[DFT-r2SCAN] In2Ti5N3 (R-3m, rhombohedral): net magnetic moment = 0.0 μB per atom
[r²SCAN+rVV10] CoC2PO4NH6 (P-1): net magnetic moment = 0.0 μB per atom
[DFT-r2SCAN] Ca4Mo3O10 (I4/mmm): net magnetic moment = 0.0 μB per atom
[DFT-r2SCAN] Fe2Be (I4/mcm, tetragonal): net magnetic moment = 1.6 μB per atom
[r²SCAN+rVV10] Ca2ZrO4 (Pbam, orthorhombic): net magnetic moment = 0.0 μB per atom
[r²SCAN+rVV10] Ag2CdSiTeSe3 (Cm): net magnetic moment = 0.0 μB per atom
[DFT-r2SCAN] Ba3FeSbO7 (I4mm, tetragonal): net magnetic moment = 0.0 μB per atom
[DFT-r2SCAN] Mg3Ni7As4 (C2/m, monoclinic): net magnetic moment = 0.0 μB per atom
[DFT-r2SCAN] Zr2TiN3 (Immm): net magnetic moment = 0.0 μB per atom
[DFT-r2SCAN] Sr4IrO6 (R-3c, rhombohedral) (remark: the magnetic order is undecided): net magnetic moment = 0.1 μB per atom
[DFT-r2SCAN] Heusler Ni2HfGa: net magnetic moment = 0.0 μB per atom
[DFT-r2SCAN] Ba4Fe4O11 (P1): net magnetic moment = 0.0 μB per atom
[DFT-r2SCAN] Zr3Ta2C5 (R-3m, rhombohedral): net magnetic moment = 0.0 μB per atom
[DFT-r2SCAN] Li2MgSnS4 (I-4, tetragonal): net magnetic moment = 0.0 μB per atom
[DFT-r2SCAN] Mg3Al2Se6 (R-3m, rhombohedral): net magnetic moment = 0.0 μB per atom
[DFT-r2SCAN] Re3Co (P63/mmc): net magnetic moment = 0.2 μB per atom
[OFR2] PtAg2 (P-3m1): net magnetic moment = 0.0 μB per atom
[DFT-HSE06] ilmenite-type MgSnO3 (R-3): net magnetic moment = 0.0 μB per atom
[r²SCAN+U] Li3CrO4 (P2_12_12_1, orthorhombic): net magnetic moment = 0.1 μB per atom
[r²SCAN+U] Na3Fe(BO3)2 (P2_1/c, monoclinic): net magnetic moment = 0.0 μB per atom
[r²SCAN+rVV10] NaAl(PO4)F (C2/c, monoclinic): net magnetic moment = 0.0 μB per atom
[r²SCAN+U+rVV10] Rb3CoBr5 (Pnma, orthorhombic): net magnetic moment = 0.0 μB per atom
[r²SCAN+rVV10] half-Heusler YPdSb: net magnetic moment = 0.0 μB per atom
[DFT-r2SCAN] Hf2CuN (Cmcm, orthorhombic): net magnetic moment = 0.0 μB per atom